## tetragonal V3ZnCu [I4mm]
MS-B86bl results
energy of formation: 0.0 eV per atom

## ZrCuAg2 [I-4m2]
r²SCAN results
resistivity times mean free path, ρλ (in the basal plane): 10.30 10⁻¹⁶ Ω m²
resistivity times mean free path, ρλ (along c): 10.04 10⁻¹⁶ Ω m²

## trigonal Ga3Al3P2Sb4 [P3m1]
HSE06 results
volume: 26 Å³ per atom

## AlInO2Cl2 [Pmm2]
DD-RSH-CAM results
calculated band gap: 6.7 eV